r²SCAN+rVV10 predicts that WMo₂VTe₈ [Pm, no. 6] (+2.4% biaxial strain in the (001) plane) has a density of states within about 0.4 eV of the Fermi energy of 0.384 states/eV per atom, an E(ε) − E(0) of 12.84 meV atom⁻¹ and a direction-averaged in-plane stress σip (positive for tension) of 3.428 GPa.